CuAgAu (P21/m)
functional: r²SCAN
L* value: 85
colour parameter a*: 3
b* coordinate in CIELAB colour space: 10
chroma (C*ab): 11

CaCoGe₃ (I4mm)
functional: r²SCAN
L* value: 78
colour parameter a*: 0.00
b* coordinate in CIELAB colour space: -1
chroma (C*ab): 1